First-principles data

Formula  Symmetry  Theory  H 1s orbital occupancy per atom  Normalized first moment of the occupied H 1s projected density of states about the VBM [eV]
CmO(OH)  P2₁/m  r2SCAN  0.3  -6.53